DFT results

## lautarite Ca(IO3)2 in No. 14
r2SCAN results
Ca-site V_zz: -2.46 ×10²¹ V/m²
asymmetry parameter of the electric field gradient at Ca: 0.72
unsigned quadrupole coupling constant (QCC) of Ca: 2.43 MHz
highest pure quadrupole resonance frequency of calcium: 0.492 MHz